DFT results

a Ge dangling bond (backed by two Si and one Ge) with added F near the interface of SiO2 on relaxed Si0.25Ge0.75(001), 1.4 Å into the Si0.25Ge0.75 from interface 1 / HISS (remark: one site in one model; shallow levels aren't counted; a lower structure may be missing) / charge state with the lowest formation energy at every Fermi level in the Si$_{0.25}$Ge$_{0.75}$ gap: 0.00 e
Zn and W co-doped wurtzite GaN (25% and 8.33% of cation sites, respectively), fully relaxed, single Ga$_{32}$Zn$_{12}$W$_4$N$_{48}$ SQS / DFT-HSE06 (remark: not checked against measurements) / ε$_{11}$^S (static, ⊥ c): 11.67 / κ$_{33}$ (static, fixed strain): 12.87
Si(111) with one H on each top Si atom, etch step H(g) → H (on the site's own Si), with the surface's Si-Si (the named bond) parted, which frees SiH2(OH)2 (the first reaction of H• near the Si-Si back bond of (*Si)SiH(OH)2), in-plane supercell area: 1.15 nm2 / r²SCAN+rVV10 (remark: its electronic state is in doubt) / r(Si–H) for the newly formed bond, product: 1.48 Å
MoP in P-6m2, free-standing 1.11 nm thick (0001) film, 7 atomic layers, both faces Mo-terminated, with 5.5 F atoms/nm² adsorbed in an ordered layer on the top face / DFT-r2SCAN (remark: this method missed its lab check on elements' work functions; magnetic here, unlike the bulk, perhaps spuriously) / average work function of the top and bottom surfaces: 4.37 eV
an isolated pair of neutral Mg and Al atoms, lowest electronic state found, spin-unrestricted / scalar-relativistic r²SCAN / number of unpaired electrons (n$_α$ − n$_β$) at r = 0.8 Å: 3 / number of unpaired electrons (n$_α$ − n$_β$) at r = 0.9 Å: 3 / number of unpaired electrons (n$_α$ − n$_β$) at r = 1 Å: 3 / number of unpaired electrons (n$_α$ − n$_β$) at r = 1.1 Å: 3 / number of unpaired electrons (n$_α$ − n$_β$) at r = 1.2 Å: 3 / number of unpaired electrons (n$_α$ − n$_β$) at r = 1.3 Å: 3
the aqueous cleavage of the Si-Si bond of SiH(SiH3)2-SiH3 (a cluster model of silicon) by water (helped by H3PO4), 3 further explicit waters, etchant at 1 mol/L, associative path / ωB97M-V/C-PCM//B3LYP-D4 (remark: this method missed its lab check; in ωB97M-V/SMD it lies below a neighboring minimum, so is no barrier from that side) / ΔG‡(TS1) relative to separated reactants (Si–O formation + 2 H transfers, 25 °C): 146.4 kJ mol⁻¹
3C-SiC (F-43m) with In on 3.12% of the Si sites (1.5×10²¹ cm⁻³), periodic array of neutral dopants, at the undoped r2SCAN lattice, no spin-orbit coupling / TASK on r²SCAN geometries (remark: not checked against measurements; its carriers are neither clearly free nor bound; the valence band edge is ill-defined) / calculated mean energy of the minority-spin in-gap impurity band above the valence band maximum: 0.10 eV / calculated E$_{min}$ − E$_V$ for the minority-spin impurity band in the band gap: -0.05 eV / calculated minority-spin in-gap impurity band maximum above the valence band edge: 0.26 eV / occupation of the minority-spin impurity band in the band gap: 58 % / In site-projected character of the minority-spin impurity band (IB) within the bandgap: 12 % / projection of the spin-down (minority) in-gap impurity band onto the atoms adjacent to In: 29 %
gaseous RhMe2, name: dimethylrhodium / binary-encounter-Bethe (BEB) theory on Hartree-Fock orbitals with an ωB97M-V threshold (remark: not checked against measurements; Hartree-Fock's electronic state may differ from DFT's) / electron-impact TICS at 70 eV: 12.2 Å² / electron-impact TICS at 100 eV: 11.9 Å² / electron-impact TICS at 200 eV: 9.56 Å² / electron-impact TICS at 500 eV: 5.69 Å² / electron-impact TICS at 1000 eV: 3.47 Å²
Cl_Si defect in the topmost plane of the Si-terminated (10$\bar{1}$2) surface of TaSi$_2$, optimized geometry has Cl off its nominal site / RPBE on rescaled rev-vdW-DF2 geometries (remark: the same calculation in rev-vdW-DF2 missed its lab check on pure metals) / substitution energy of Cl for Si (Cl referenced to gas-phase HCl minus ½ H$_2$, Si to solid Si): -0.42 eV / impurity segregation energy, E(this site) − E(same site type 4.2 Å deep): -4.34 eV
reaction Ir(Me-amd)* → Ir* + Me-amd* on Al/Ir-terminated IrAl(110), Me-amd: N,N'-dimethylacetamidinate / harmonic transition-state theory on r²SCAN+rVV10//rev-vdW-DF2 (remark: the same calculation in rev-vdW-DF2 missed its lab check on barriers) / log10 k$_f$(200 °C) in s⁻¹: 6.9 / log10 k$_f$(300 °C) in s⁻¹: 7.6 / log10 k$_f$(400 °C) in s⁻¹: 8.1 / lg(k$_{rev}$/s⁻¹) at 300 °C, site-normalised, unit coverages: 10.5
surface dissociation step CH$_3$C(CH)O* + * → CH$_3$CCH* + O* on Al/Co-terminated CoAl(110) / RPBE//rev-vdW-DF2 / activation barrier relative to the adsorbed reactant: 0.50 eV
CH$_3$Cl/CoSi$_2$(111) (Si-terminated) / r²SCAN+rVV10//rev-vdW-DF2 (remark: the same calculation in rev-vdW-DF2 missed its lab check) / ΔE$_{ads}$ (negative for stable adsorption): -0.30 eV / E$_f$ [CH$_4$(g)/HCl(g)/H$_2$(g) reference]: 0.64 eV
surface-fluorinated α-Al$_2$O$_3$(0001), 15.3 F nm⁻², ligand transfer F* + Si(CH3)3(NMe2) → NMe2* + SiF(CH3)3, which hands NMe2 to a top Al atom (originally bonded to 3 O and 3 F), in-plane supercell area: 1.37 nm2 / ωB97M-V//r²SCAN+rVV10 (remark: r2SCAN+rVV10 missed its lab check on barriers; a higher saddle may lie on the way; a surface atom is also pulled from its site; the product has a lower form) / overall barrier including desorption (largest rise from any state to a later one): 2.87 eV
non-crystalline Si$_3$N$_4$ with 4.3 surface NH$_2$ and 4.3 surface NH per square nanometer, reaction [C11H19O2]* + RuO4 → [C11H19O2]O2RuO2* at a full inhibitor layer of 2,2,6,6-tetramethyl-3,5-heptanedione (enol) (bound by Hthd + NH2* → C11H19O2* + NH3; 1.7 per nm²), less one molecule per cell,, 1.16 nm² slab cell, gas phase at 10 Pa / transition-state theory on r²SCAN+rVV10 (remark: not checked against measurements; its edge-sharing tetrahedra may be unusually reactive; one patch of a glass that a learned potential made; the reference layer relaxed to a lower form; the slab has a lower form; with estimated vibrations) / Arrhenius activation energy of the reaction from the adsorbed state at 250 °C: 0.48 eV / log10 of the frequency factor for reaction of the adsorbed molecule in s⁻¹ at 250 °C: 12.0 / log10 of the forward rate constant from the adsorbed state (s⁻¹) at 250 °C: 7.4 / log10 k$_r$ (reverse reaction, k$_r$ in s⁻¹) at 250 °C: 1.1 / log10(forward TOF / s⁻¹) at 250 °C, without the back reaction: 2.7
clean W(110), reaction HfCpCl3 → C5H4Cl3Hf* + H* (by C-H scission; HfCpCl3 = trichloro(cyclopentadienyl)hafnium) at a full inhibitor layer of acetylacetone (enol) (bound by Hacac → C5H7O2* + ½ H2; 2.7 per nm²), 1.48 nm² periodic slab model / rev-vdW-DF2//r²SCAN+rVV10 (remark: not checked against measurements) / transition-state level, with the zero of energy at the separated reactants: 2.57 eV / E$_a$ from the adsorbed state: 3.04 eV / transition-state destabilization by the inhibitor (positive if raised), inhibited minus uninhibited surface at their respective best sites: 5.02 eV / reaction energy from the separated reactants to the adsorbed products: 1.80 eV
reduced-density amorphous InGaZnO$_4$ (ρ = 5.53 g cm⁻³), Zn atom (bonded to 4 O; 2.86 Å from the defect) at interstitial H (charge -1; as H on metal; nearest metals Zn at 1.6 Å, Zn at 1.7 Å, Zn at 2.5 Å, Zn at 2.9 Å and Zn at 3.1 Å) / DFT-r2SCAN (remark: such values missed their lab check; a learned potential made the glass; usually not the lowest form at this charge; includes a lasting rearrangement of the glass) / QCC C_Q for Zn-67: 19.7 MHz / quadrupolar asymmetry parameter η$_Q$: 0.59
amorphous oxide of In and Ga in the atomic ratio 1:5, Ga atom (bonded to 5 O; 3.05 Å from the defect) at an O vacancy holding two H (charge +2; as one H on metal and a hydroxyl; the missing O was bonded to 1 In and 3 Ga; nearest metals Ga at 1.9 Å, Ga at 2.2 Å, Ga at 2.3 Å, In at 2.5 Å and Ga at 3.6 Å) / DFT-r2SCAN (remark: not checked against measurements; a learned potential made the glass; without the cell's charged background, about 0.2 eV higher per unit of positive charge; with the core hole its sign may differ) / initial-state ΔBE(Ga 1s) vs. the Ga mean in the defect-free film: 0.26 eV / Ga 1s binding energy shift in the initial-state approximation, relative to the same atom without the defect: 0.05 eV
OH adsorbed on Al/Ni-terminated NiAl(110), periodic surface cell of 0.94 square nanometres / rev-vdW-DF2 (remark: the surface itself rearranges) / work function at an adsorbate density of 12.8 nm⁻²: 2.35 eV / average Bader charge per adsorbate at a coverage of 12.8 nm⁻²: -0.86 e / work function at an adsorbate density of 14.9 nm⁻²: 3.27 eV / average Bader charge per adsorbate at a coverage of 14.9 nm⁻²: -0.84 e
gas-phase protolysis MoO2Br2 + HN(CH3)2 → MoO2(N(CH3)2)Br + HBr / CCSD(T)//ωB97X-D3(BJ) (remark: the same calculation in ωB97M-V missed its lab check on activation energies; its basis overbinds saddles with such heavy atoms, so the barrier is probably too low) / enthalpy barrier at 298 K with respect to the free reactants on the singlet potential energy surface: 34.8 kJ mol⁻¹
the reaction CH2NH2* → CH2* + NH2* on Mo/N-terminated β-Mo2N(001) / rev-vdW-DF2 (remark: this method missed its lab check; the program warned about an electronic state) / activation barrier relative to the adsorbed reactant: 1.16 eV
cubic cobalt monosilicide in P2$_1$3, substitutional C (C_Co) in the off-centre configuration / LAK + defect scattering theory (remark: not checked against measurements; only the initial slope, as a whole at.% may add far less; may not be converged with the cell's size) / residual resistivity per atomic percent in the dilute limit: 2310 μΩ cm per at.%
amorphous Ta2O5 with 4.7 OH per nm², reaction O-Hf(C5H5)(NMe2)2* + H2O → O-Hf(C5H5)(NMe2)(OH)* + HNMe2 (co-reactant's ligand exchange; following O-H* + HfCp(NMe2)3 → O-Hf(C5H5)(NMe2)2* + HNMe2; the grafted Hf is bonded to one O of the surface), 1.27 nm² cell / transition-state theory on HSE06-D3(BJ)//r²SCAN+rVV10 (remark: r2SCAN+rVV10 missed its lab check on barriers; a higher saddle may lie on the way; a lower path may exist; one patch of a glass that a learned potential made; the barrier may be largely the molecule's release from another site; the products lie above the transition state) / log10 of the reaction rate per free site in s⁻¹ from the gas at 1 Torr and 100 °C: 2.7 / log10 of the reaction rate per free site in s⁻¹ from the gas at 1 Torr and 200 °C: 2.4 / log10 of the reaction rate per free site in s⁻¹ from the gas at 1 Torr and 300 °C: 2.3 / log10 of the reaction rate per free site in s⁻¹ from the gas at 1 Torr and 400 °C: 2.2 / log10 k$_{ads}$→TS (k in s⁻¹) at 100 °C: 5.2 / log10 k$_{ads}$→TS (k in s⁻¹) at 200 °C: 6.7
gas-phase oxygen transfer Ru(chd)(CO)2 + N2O → RuO(chd)(CO)2 + N2, chd: 1,3-cyclohexadiene / ωB97X-D3(BJ) / S(TS) − S(separated reactants) at 298 K and 1 bar on the singlet spin surface: -140.3 J/(mol K) / change in zero-point energy on going from the free reactants to the singlet transition state: -7.1 kJ mol⁻¹
[Sb(OH)$_6$]⁻(aq), singlet with an octahedral ligand arrangement / ωB97M-V/SMD//B3LYP-D4 with no outer waters / HOMO energy level (E$_{HOMO}$): -10.612 eV / LUMO level (possibly a diffuse orbital): 0.404 eV / continuum solvation free energy ΔG$_{solv}$: -309.4 kJ mol⁻¹ / molecular dipole moment referenced to the center of mass: 3.66 D